With GAM, we obtain for a neutral O vacancy defect (site 1 of 2) in GaLiMn₂O₆ (R3, #146) (40-atom cell, μi = μi(pure element)) (remark: doubtful: it includes the strain energy of another functional's geometry) a defect formation enthalpy ΔHf of 2.03 eV. With OFR2, we obtain for a neutral C interstitial in K2FeC4O4 (Fddd) (44-atom cell, from the pure elements) (remark: doubtful: it includes the strain energy of another functional's geometry) a defect formation enthalpy ΔHf of 2.60 eV. Calculations on a neutral native O interstitial in CaO₆PtRa₂ (Fm3̄m, #225) (40-atom cell, μi = μi(pure element)) with r²SCAN yield a defect formation enthalpy ΔHf of 3.26 eV. With HSE06, we obtain for a neutral N-on-P antisite in In2Al2N3P (Pm) (32-atom cell, from the pure elements) (remark: doubtful: it includes the strain energy of another functional's geometry) a defect formation enthalpy ΔHf of -1.81 eV. With r²SCAN, we obtain for a neutral C vacancy defect in CN₅Ta₅V (P3m1, #156) (48-atom cell, μi = μi(pure element)) a defect formation enthalpy ΔHf of 2.06 eV. Calculations on a neutral Nb vacancy in K3TiNb2O9 (P-3m1) (30-atom cell, from the pure elements) with r2SCAN+D3(BJ) yield a defect formation enthalpy ΔHf of 18.27 eV. With PBEsol, we obtain for a neutral S interstitial in La6NSe3S2 (C2/m) (36-atom cell, from the pure elements) a defect formation enthalpy ΔHf of -2.06 eV. Calculations on a neutral S-on-Se antisite (site 3 of 3) in Pt₃S₂Se₃Te (Cm, #8) (27-atom cell, μi = μi(pure element)) with HSE06+D3(BJ) (remark: doubtful: it includes the strain energy of another functional's geometry) yield a defect formation enthalpy ΔHf of -0.01 eV.